First-principles data

We ran r2SCAN on the Co-Ni compound Co₅Ni₃ (I4̄m2, no. 119) and found that its μ_0M_s is 1.55 T and its spin polarization ratio at the Fermi level is -64 %.
When La2CuPtO6 (P21/c) is calculated with r2SCAN, the μ_0M_s is 0.092 T.